| Formula | Symmetry | Case | Theory | Energy relative to the unstrained cell [meV/atom] | Uniaxial stress, positive in tension [GPa] |
|---|---|---|---|---|---|
| ordered Ge0.75Si0.25 | #156 | -1.2% uniaxial strain along [1-100] | DFT (PBE) | 1.258 | -1.542 |
| Al3B5N8 | #8 | +2% uniaxial strain along [100], other dimensions held | DFT (PBEsol) | 5.074 | 10.69 |